First-principles data

| crystal | symmetry | system | method | calculated band gap [eV] |
|---|---|---|---|---|
| hexagonal K₆ZnTe₄ | P6₃mc | - | HSE06@PBE | 2.29 |
| trigonal BaBeSe₂ | P3m1 | - | r2SCAN | 1.24 |
| monoclinic GaAl₂B₃N₆ | Cm | -0.75% uniaxial strain along [010] | r²SCAN+D3(BJ) | 1.93 |
| RuWN2 | P3m1 | - | HSE06 | 0.00 |